At the RPBE ΔSCF on r2SCAN+rVV10 geometries level, an N atom (bonded to 2 C and Si) of intact adsorbed SiH3(NEt2) on Ru(0001)-(1×1)-H with H in all fcc hollows (adsorbate coverage of 0.99 per nm²) (remark: not checked against measurements) shows a core-level N 1s binding-energy shift (relative to N bonded to 2 C and Si in gaseous SiH3(NEt2), after adding the adsorbate-free surface's work function) of -0.89 eV.